r2SCAN ΔSCF run on melt-quenched amorphous InGaZnO4 (quench rate 3 K/ps), In atom (with a share of the trapped electrons; neighbours O at 2.22, 2.22, 2.25, 2.50 and 2.58 Å; nearest metal In at 2.86 Å; 1.9 Å from the defect) at an O vacancy (charge 0; the missing O was bonded to 2 In and 2 Zn; nearest metals In at 1.9 Å, In at 1.9 Å, Zn at 2.2 Å, Zn at 2.3 Å and Ga at 3.4 Å) (remark: not checked against measurements; a learned potential made the glass) finished: indium 3d core-level binding energy minus its mean value in the film without defects = 0.28 eV
LAK ΔSCF on r2SCAN geometries run on amorphous 3:1:1 indium-gallium-zinc oxide, In atom (neighbours O at 2.15, 2.18, 2.21, 2.23, 2.24 and 2.29 Å; nearest metal Zn at 3.14 Å; 2.35 Å from the defect) at interstitial H (charge +1; as a hydroxyl; nearest metals In at 2.4 Å, Zn at 2.5 Å, Zn at 2.6 Å, In at 2.6 Å and In at 2.6 Å) (remark: not checked against measurements; a learned potential made the glass; without the cell's charged background, about 0.2 eV higher per unit of positive charge) finished: indium 3d core-level binding energy minus its mean value in the film without defects = 0.30 eV
HSE06 ΔSCF on r2SCAN geometries run on amorphous ternary oxide containing indium and gallium in a mole ratio of 2 to 1, In atom (with a share of the trapped electrons; neighbours O at 2.13, 2.19 and 2.40 Å; nearest metal In at 3.12 Å; 4.07 Å from the defect) at an O vacancy holding one H (charge -1; as H on metal; the missing O was bonded to 4 In; nearest metals In at 2.0 Å, In at 2.2 Å, In at 2.4 Å, In at 2.6 Å and Ga at 3.4 Å) (remark: not checked against measurements; a learned potential made the glass; it may ionize in a larger cell; metals trap two of the electrons, and in HSE06 such forms are almost never as stable as charge +1; includes a lasting rearrangement of the glass; without the cell's charged background, about 0.2 eV higher per unit of positive charge) finished: indium 3d core-level binding energy minus its mean value in the film without defects = -0.75 eV
r2SCAN ΔSCF run on amorphous 10:1:1 indium-gallium-zinc oxide, In atom (neighbours O at 2.05, 2.07, 2.08 and 2.13 Å; nearest metal In at 3.19 Å; 2.28 Å from the defect) at an O vacancy (charge +2; the missing O was bonded to 4 In; nearest metals In at 2.3 Å, In at 2.5 Å, In at 2.5 Å, In at 3.1 Å and In at 3.6 Å) (remark: not checked against measurements; a learned potential made the glass; without the cell's charged background, about 0.2 eV higher per unit of positive charge) finished: indium 3d core-level binding energy minus its mean value in the film without defects = 0.70 eV
LAK ΔSCF on r2SCAN geometries run on amorphous In-Ga-Zn oxide (In:Ga:Zn = 3:2:1), In atom (with a share of the trapped electrons; neighbours O at 2.15, 2.21 and 2.22 Å; nearest metal Ga at 2.69 Å; 3.52 Å from the defect) at interstitial H (charge -1; as a hydroxyl; nearest metals Ga at 2.6 Å, Ga at 2.6 Å, In at 2.6 Å, Ga at 2.6 Å and In at 2.7 Å) (remark: not checked against measurements; a learned potential made the glass; it may ionize in a larger cell; metals trap two of the electrons, and in HSE06 such forms are almost never as stable as charge +1; without the cell's charged background, about 0.2 eV higher per unit of positive charge) finished: indium 3d core-level binding energy minus its mean value in the film without defects = -0.33 eV
r2SCAN ΔSCF run on amorphous ternary oxide containing indium and zinc in a mole ratio of 2 to 1, In atom (with a share of the trapped electrons; neighbours O at 2.13, 2.13, 2.15 and 2.53 Å; nearest metal In at 2.84 Å; 2.26 Å from the defect) at an O vacancy holding one H (charge -1; as H on metal; the missing O was bonded to 4 In; nearest metals In at 2.0 Å, In at 2.2 Å, In at 2.3 Å, In at 2.6 Å and Zn at 3.5 Å) (remark: not checked against measurements; a learned potential made the glass; it may ionize in a larger cell; metals trap two of the electrons, and in HSE06 such forms are almost never as stable as charge +1; without the cell's charged background, about 0.2 eV higher per unit of positive charge) finished: indium 3d core-level binding energy minus its mean value in the film without defects = -0.25 eV
HSE06 ΔSCF on r2SCAN geometries run on amorphous In-Zn oxide (In:Zn = 1:5), In atom (with a share of the trapped electrons; neighbours O at 2.09, 2.15, 2.22 and 2.27 Å; nearest metal Zn at 2.61 Å; 2.78 Å from the defect) at interstitial H (charge -1; as a hydroxyl; nearest metals Zn at 2.3 Å, Zn at 2.5 Å, Zn at 2.5 Å, Zn at 2.5 Å and In at 2.8 Å) (remark: not checked against measurements; a learned potential made the glass; it may ionize in a larger cell; metals trap two of the electrons, and in HSE06 such forms are almost never as stable as charge +1; includes a lasting rearrangement of the glass; without the cell's charged background, about 0.2 eV higher per unit of positive charge) finished: indium 3d core-level binding energy minus its mean value in the film without defects = -0.88 eV
r2SCAN ΔSCF run on amorphous ternary oxide containing indium and gallium in a mole ratio of 1 to 1, In atom (with a share of the trapped electrons; neighbours O at 2.11, 2.12, 2.25 and 2.26 Å; nearest metal Ga at 2.67 Å; 3.15 Å from the defect) at interstitial H (charge -1; as a hydroxyl; nearest metals Ga at 2.3 Å, Ga at 2.5 Å, In at 2.5 Å, In at 3.2 Å and In at 3.2 Å) (remark: not checked against measurements; a learned potential made the glass; metals trap two of the electrons, and in HSE06 such forms are almost never as stable as charge +1; includes a lasting rearrangement of the glass; without the cell's charged background, about 0.2 eV higher per unit of positive charge) finished: indium 3d core-level binding energy minus its mean value in the film without defects = -0.51 eV
HSE06 ΔSCF on r2SCAN geometries run on amorphous 2:3:1 indium-gallium-zinc oxide, In atom (neighbours O at 2.09, 2.11, 2.13, 2.19 and 2.19 Å; nearest metal Zn at 3.38 Å; 2.41 Å from the defect) at an O vacancy (charge +2; the missing O was bonded to 4 In; nearest metals In at 2.2 Å, In at 2.4 Å, In at 2.6 Å, Ga at 2.7 Å and In at 2.8 Å) (remark: not checked against measurements; a learned potential made the glass; without the cell's charged background, about 0.2 eV higher per unit of positive charge) finished: indium 3d core-level binding energy minus its mean value in the film without defects = 0.51 eV
r2SCAN ΔSCF run on amorphous In2O3, In atom (neighbours O at 2.13, 2.17, 2.19, 2.22 and 2.33 Å; H at 1.91 Å; nearest metal In at 3.25 Å; 1.91 Å from the defect) at an O vacancy holding one H (charge +1; as H on metal; the missing O was bonded to 4 In; nearest metals In at 2.1 Å, In at 2.1 Å, In at 2.4 Å, In at 2.5 Å and In at 3.5 Å) (remark: not checked against measurements; a learned potential made the glass; without the cell's charged background, about 0.2 eV higher per unit of positive charge) finished: indium 3d core-level binding energy minus its mean value in the film without defects = 0.30 eV
HSE06 ΔSCF on r2SCAN geometries run on amorphous ternary oxide containing indium and gallium in a mole ratio of 3 to 1, In atom (with a share of the trapped electrons; neighbours O at 2.14, 2.19, 2.22 and 2.32 Å; nearest metal In at 2.96 Å; 2.68 Å from the defect) at interstitial H (charge -1; as a hydroxyl; nearest metals Ga at 2.4 Å, In at 2.6 Å, In at 2.7 Å, In at 2.8 Å and In at 2.9 Å) (remark: not checked against measurements; a learned potential made the glass; metals trap two of the electrons, and in HSE06 such forms are almost never as stable as charge +1; includes a lasting rearrangement of the glass; without the cell's charged background, about 0.2 eV higher per unit of positive charge) finished: indium 3d core-level binding energy minus its mean value in the film without defects = -0.31 eV
r2SCAN ΔSCF on HSE06 geometries run on a-Al2O3/a-InGa3Zn2O8 stack, In atom (bonded to 6 O at 2.06 to 2.43 Å; 2.4 Å from the defect's centre; 5.3 Å into the amorphous InGa3Zn2O8 from the other interface) at an O vacancy (charge +2; 6.5 Å into the amorphous InGa3Zn2O8 from the interface) in a stack (remark: atoms' shifts narrowly missed their lab check; one small model of the interface; includes a wider rearrangement of the stack; atoms move off their sites) finished: In 3d binding energy shift with respect to the same atom without the defect = 0.43 eV
LAK ΔSCF on r2SCAN geometries run on amorphous ternary oxide containing indium and zinc in a mole ratio of 1 to 1, In atom (with a share of the trapped electrons; neighbours O at 2.13, 2.14, 2.15 and 2.45 Å; nearest metal Zn at 2.76 Å; 1.9 Å from the defect) at an O vacancy (charge 0; the missing O was bonded to 1 In and 2 Zn; nearest metals Zn at 1.4 Å, Zn at 1.7 Å, In at 1.9 Å, Zn at 3.4 Å and Zn at 3.5 Å) (remark: not checked against measurements; a learned potential made the glass) finished: indium 3d core-level binding energy minus its mean value in the film without defects = 0.08 eV
LAK ΔSCF on r2SCAN geometries run on amorphous ternary oxide containing indium and gallium in a mole ratio of 1 to 2, In atom (with a share of the trapped electrons; neighbours O at 2.15, 2.23, 2.25 and 2.31 Å; nearest metal Ga at 2.74 Å; 1.59 Å from the defect) at an O vacancy (charge 0; the missing O was bonded to 1 In and 2 Ga; nearest metals In at 1.6 Å, Ga at 1.7 Å, Ga at 2.4 Å, Ga at 3.2 Å and Ga at 3.7 Å) (remark: not checked against measurements; a learned potential made the glass) finished: indium 3d core-level binding energy minus its mean value in the film without defects = -0.16 eV
LAK ΔSCF on r2SCAN geometries run on amorphous ternary oxide containing indium and zinc in a mole ratio of 5 to 1, In atom (with a share of the trapped electrons; neighbours O at 2.20, 2.24, 2.25 and 2.26 Å; nearest metal In at 2.98 Å; 2.81 Å from the defect) at interstitial H (charge -1; as a hydroxyl; nearest metals Zn at 2.5 Å, Zn at 2.7 Å, In at 2.8 Å, In at 2.8 Å and In at 2.9 Å) (remark: not checked against measurements; a learned potential made the glass; it may ionize in a larger cell; metals trap two of the electrons, and in HSE06 such forms are almost never as stable as charge +1; without the cell's charged background, about 0.2 eV higher per unit of positive charge) finished: indium 3d core-level binding energy minus its mean value in the film without defects = 0.08 eV
LAK ΔSCF on r2SCAN geometries run on amorphous In-Ga-Zn oxide (In:Ga:Zn = 2:1:1), In atom (with a share of the trapped electrons; neighbours O at 2.17, 2.21, 2.25 and 2.44 Å; nearest metal Ga at 3.18 Å; 4.09 Å from the defect) at interstitial H (charge -1; as a hydroxyl; nearest metals Ga at 2.2 Å, Zn at 2.3 Å, In at 2.4 Å, In at 3.0 Å and In at 3.0 Å) (remark: not checked against measurements; a learned potential made the glass; it may ionize in a larger cell; metals trap two of the electrons, and in HSE06 such forms are almost never as stable as charge +1; without the cell's charged background, about 0.2 eV higher per unit of positive charge) finished: indium 3d core-level binding energy minus its mean value in the film without defects = -0.96 eV
HSE06 ΔSCF on r2SCAN geometries run on amorphous ternary oxide containing indium and zinc in a mole ratio of 1 to 3, In atom (with a share of the trapped electrons; neighbours O at 2.12, 2.23, 2.26, 2.26 and 2.45 Å; nearest metal In at 3.04 Å; 2.0 Å from the defect) at an O vacancy (charge 0; the missing O was bonded to 2 In and 2 Zn; nearest metals In at 1.5 Å, In at 2.0 Å, Zn at 2.5 Å, Zn at 2.9 Å and Zn at 3.0 Å) (remark: not checked against measurements; a learned potential made the glass; includes a lasting rearrangement of the glass) finished: indium 3d core-level binding energy minus its mean value in the film without defects = -0.28 eV
HSE06 ΔSCF on r2SCAN geometries run on amorphous 2:1:3 indium-gallium-zinc oxide, In atom (neighbours O at 2.05, 2.17, 2.20, 2.22 and 2.26 Å; nearest metal Zn at 3.29 Å; 2.57 Å from the defect) at interstitial H (charge +1; as a hydroxyl; nearest metals In at 2.5 Å, In at 2.6 Å, Ga at 2.6 Å, Zn at 2.7 Å and In at 2.7 Å) (remark: not checked against measurements; a learned potential made the glass; without the cell's charged background, about 0.2 eV higher per unit of positive charge) finished: indium 3d core-level binding energy minus its mean value in the film without defects = 0.37 eV
HSE06 ΔSCF run on a-HfO2/a-In2O3 stack, In atom (bonded to 6 O at 2.11 to 2.32 Å; 4.3 Å from the defect's centre; 2.1 Å into the amorphous In2O3 from the interface) at an In vacancy with added 3 H (charge +6; 3.0 Å into the amorphous In2O3 from the interface) in a stack (remark: atoms' shifts narrowly missed their lab check; one small model of the interface; includes a wider rearrangement of the stack; an unsure alignment) finished: In 3d binding energy shift relative to the average inside the defect-free amorphous In2O3 = 0.54 eV
LAK ΔSCF on r2SCAN geometries run on amorphous In-Ga-Zn oxide (In:Ga:Zn = 1:1:4), In atom (neighbours O at 2.07, 2.11, 2.12, 2.16 and 2.19 Å; nearest metal Zn at 3.05 Å), defect-free, quenched sample 5 (remark: not checked against measurements; a learned potential made the glass) finished: indium 3d core-level binding energy minus its mean value in the film without defects = -0.15 eV
LAK ΔSCF on r2SCAN geometries run on amorphous 2:1:2 indium-gallium-zinc oxide, In atom (neighbours O at 2.06, 2.08, 2.10, 2.15 and 2.26 Å; nearest metal Zn at 3.05 Å; 2.67 Å from the defect) at interstitial H (charge +1; as a hydroxyl; nearest metals Zn at 2.5 Å, In at 2.6 Å, In at 2.7 Å, Zn at 2.9 Å and In at 3.1 Å) (remark: not checked against measurements; a learned potential made the glass; without the cell's charged background, about 0.2 eV higher per unit of positive charge) finished: indium 3d core-level binding energy minus its mean value in the film without defects = 0.13 eV